DFT results

Within r2SCAN, SY2 (R-3m) is found to have a magnetic moment per atom of 0.00 μB per atom.

Al2Te3 (Pmmn) was studied in optB86b-vdW, where its magnetic moment per atom equals 0.00 μB per atom.

Ge2MoTi2 (P4/mbm) was studied in r2SCAN, where its magnetic moment per atom equals 0.00 μB per atom.

Within r2SCAN0, CrF32Hg7Rb16 (P4/mmm) (remark: the magnetic order is undecided) is found to have a magnetic moment per atom of 0.06 μB per atom.

BaIn3Mg9 (C2/m) was studied in r2SCAN, where its magnetic moment per atom equals 0.00 μB per atom.

When Lu2O7V2 (Fd-3m) is measured, the saturation moment per atom is 0.169 μB (pyrochlore, 4.2 K). pyrochlore Lu2O7V2 was studied in r2SCANh, where its magnetic moment per atom equals 0.18 μB per atom.

Within r2SCAN, praseodymium niobate (C2/c) (remark: 4f moments left out) is found to have a magnetic moment per atom of 0.00 μB per atom.

MnO48Sc7W12 (P1) was studied in PBE0 (remark: the magnetic order is undecided), where its magnetic moment per atom equals 0.06 μB per atom.